Simulation summary

Sc6Co5 [Immm] was studied in r2SCAN meta-GGA, where its formation energy from the elements equals -0.2 eV/atom.
Within r2SCAN+rVV10, ordered Ge0.25Si0.75 [P-4m2, No. 115] is found to have a formation energy from the elements of 0.0 eV/atom.
TmCoSi3 [Cmmm] was studied in r2SCAN meta-GGA, where its formation energy from the elements equals -0.6 eV/atom.
Within HSE06 hybrid DFT, Sc3AlO6 [R-3] is found to have a formation energy from the elements of -3.6 eV/atom.
WMnMg2O6 [R3, No. 146] was studied in HSE06 hybrid DFT, where its formation energy from the elements equals -2.4 eV/atom.
IrRu48W15 [Fmm2, No. 42] was studied in r2SCAN meta-GGA, where its formation energy from the elements equals -0.1 eV/atom.
Sn18GaHf36P17 [P-3m1, No. 164] was studied in r2SCAN meta-GGA, where its formation energy from the elements equals -0.9 eV/atom.
layered hexagonal MoMgN2 was studied in HSEsol, where its formation energy from the elements equals -1.1 eV/atom.
Within r2SCAN+rVV10, Ca4As2S [Fd-3m] is found to have a formation energy from the elements of -1.5 eV/atom.
Hg3Mg8PbS12 [P1, No. 1] was studied in r2SCANh, where its formation energy from the elements equals -1.2 eV/atom.
CsIn2Br3 [Pmc21] was studied in r2SCAN+rVV10, where its formation energy from the elements equals -1.1 eV/atom.
MnMgB2O5 [P-1, No. 2] was studied in HSE06 hybrid DFT, where its formation energy from the elements equals -2.5 eV/atom.